Simulation summary

HSE06 (partly with r²SCAN force constants) + T-matrix and Boltzmann transport run on GaN (gallium nitride), As dopant on a N site (As_N), charge state +1, 1 unpaired electron, free-carrier scattering neglected, defect concentration 1×10²⁰ cm⁻³, directionally averaged (remark: the same calculation in r2SCAN missed its lab check on dopants that give free carriers; the defect's scattering is probably a little low; leaves out scattering by the defect's spin or reorientation; rough, as its electronic state depends on the k-points) finished: thermal conductivity (lattice part, 200 K) = 104 W m-1 K-1, thermal conductivity (lattice part, 400 K) = 64.3 W m-1 K-1, thermal conductivity (lattice part, 600 K) = 49.1 W m-1 K-1
HSE06 (partly with r²SCAN force constants) + T-matrix and Boltzmann transport run on 3C-SiC (F-43m), Ga on C's site, charge +2, 3 unpaired electrons, no free-carrier scattering, 1e20 defects/cm³ (remark: the same calculation in r2SCAN missed its lab check on dopants that give free carriers; the defect's scattering is probably a little low; leaves out scattering by the defect's spin or reorientation; may not be converged in the phonon mesh; from a small supercell, whose images affect the defect strongly) finished: thermal conductivity (lattice part, 200 K) = 284 W m-1 K-1, thermal conductivity (lattice part, 400 K) = 170 W m-1 K-1, thermal conductivity (lattice part, 600 K) = 124 W m-1 K-1
r²SCAN + T-matrix and Boltzmann transport run on cubic BN (boron nitride) (F-43m, No. 216), C dopant on a B site (C_B), q = +1, defect density 1×10²⁰ cm⁻³, without phonon-carrier scattering (remark: this method missed its lab check on dopants that give free carriers; the defect's scattering is probably a little low) finished: thermal conductivity (lattice part, 200 K) = 1540 W m-1 K-1, thermal conductivity (lattice part, 400 K) = 566 W m-1 K-1, thermal conductivity (lattice part, 600 K) = 400 W m-1 K-1
PBEsol (partly with r²SCAN force constants) + T-matrix and Boltzmann transport run on GaAs (gallium arsenide), C dopant on a Ga site (C_Ga), q = +1, defect density 1×10²⁰ cm⁻³, without phonon-carrier scattering (remark: the same calculation in r2SCAN missed its lab check on dopants that give free carriers; the defect's scattering is probably a little low) finished: thermal conductivity (lattice part, 200 K) = 38.2 W m-1 K-1, thermal conductivity (lattice part, 400 K) = 19.8 W m-1 K-1, thermal conductivity (lattice part, 600 K) = 13.2 W m-1 K-1
PBEsol (partly with r²SCAN force constants) + T-matrix and Boltzmann transport run on diamond-cubic Ge (Fd-3m), interstitial Na, charge +1, no free-carrier scattering, 1e20 defects/cm³ (remark: the same calculation in r2SCAN missed its lab check on dopants that give free carriers; the host's gap nearly or wholly closes in this functional) finished: thermal conductivity (lattice part, 200 K) = 60.3 W m-1 K-1, thermal conductivity (lattice part, 400 K) = 30.0 W m-1 K-1, thermal conductivity (lattice part, 600 K) = 19.6 W m-1 K-1
r²SCAN + T-matrix and Boltzmann transport run on zinc-blende InP (F-43m), interstitial H, charge +1, no free-carrier scattering, 1e20 defects/cm³ (remark: this method missed its lab check on dopants that give free carriers; the defect's scattering is probably a little low; rough, as an atom is too loosely held to be harmonic) finished: thermal conductivity (lattice part, 200 K) = 28.9 W m-1 K-1, thermal conductivity (lattice part, 400 K) = 17.1 W m-1 K-1, thermal conductivity (lattice part, 600 K) = 12.0 W m-1 K-1
HSE06 (partly with r²SCAN force constants) + T-matrix and Boltzmann transport run on ZnInGaO4 (R3m), Fe on In's site, ordered model, charge +2, 3 unpaired electrons, no free-carrier scattering, 1e20 defects/cm³, averaged over directions (remark: the same calculation in r2SCAN missed its lab check on dopants that give free carriers; the defect's scattering is probably a little low; leaves out scattering by the defect's spin or reorientation; the change in the bonds probably reaches beyond the atoms calculated; the real, disordered material conducts heat much less well) finished: thermal conductivity (lattice part, 200 K) = 33.2 W m-1 K-1, thermal conductivity (lattice part, 400 K) = 15.2 W m-1 K-1, thermal conductivity (lattice part, 600 K) = 9.97 W m-1 K-1
HSE06 (partly with r²SCAN force constants) + T-matrix and Boltzmann transport run on α-Ga2O3 (R-3c), vacancy on Ga's site, charge -3, no free-carrier scattering, 1e20 defects/cm³, averaged over directions (remark: the same calculation in r2SCAN missed its lab check on dopants that give free carriers; the defect's scattering is probably a little low; the change in the bonds probably reaches beyond the atoms calculated; a lower structure may have been missed; this charge state may not be the stable one) finished: thermal conductivity (lattice part, 200 K) = 17.6 W m-1 K-1, thermal conductivity (lattice part, 400 K) = 9.00 W m-1 K-1, thermal conductivity (lattice part, 600 K) = 6.24 W m-1 K-1
HSE06 (partly with r²SCAN force constants) + T-matrix and Boltzmann transport run on c-indium oxide, B in an interstitial position (B_i), q = +3, defect density 1×10²⁰ cm⁻³, without phonon-carrier scattering (remark: the same calculation in r2SCAN missed its lab check on dopants that give free carriers; the defect's scattering is probably a little low) finished: thermal conductivity (lattice part, 200 K) = 14.0 W m-1 K-1, thermal conductivity (lattice part, 400 K) = 7.39 W m-1 K-1, thermal conductivity (lattice part, 600 K) = 5.33 W m-1 K-1
PBEsol (partly with r²SCAN force constants) + T-matrix and Boltzmann transport run on cubic diamond (carbon), Cl in an interstitial position (Cl_i), q = -1, defect density 1×10²⁰ cm⁻³, without phonon-carrier scattering (remark: the same calculation in r2SCAN missed its lab check on dopants that give free carriers; from a small supercell, whose images affect the defect strongly) finished: thermal conductivity (lattice part, 200 K) = 1190 W m-1 K-1, thermal conductivity (lattice part, 400 K) = 464 W m-1 K-1, thermal conductivity (lattice part, 600 K) = 377 W m-1 K-1
r²SCAN + T-matrix and Boltzmann transport run on alpha-Al2O3 (R-3c), P on Al's site, charge -2, P relaxed off the site, no free-carrier scattering, 1e20 defects/cm³, averaged over directions (remark: this method missed its lab check on dopants that give free carriers; the defect's scattering is probably a little low) finished: thermal conductivity (lattice part, 200 K) = 42.8 W m-1 K-1, thermal conductivity (lattice part, 400 K) = 20.4 W m-1 K-1, thermal conductivity (lattice part, 600 K) = 14.3 W m-1 K-1
HSE06 (partly with r²SCAN force constants) + T-matrix and Boltzmann transport run on AlN (aluminum nitride), Sb dopant on an Al site (Sb_Al), isotropic average, with 1e20 neutral defects per cm³ (remark: the same calculation in r2SCAN missed its lab check) finished: thermal conductivity (lattice part, 200 K) = 128 W m-1 K-1, thermal conductivity (lattice part, 400 K) = 85.3 W m-1 K-1, thermal conductivity (lattice part, 600 K) = 64.8 W m-1 K-1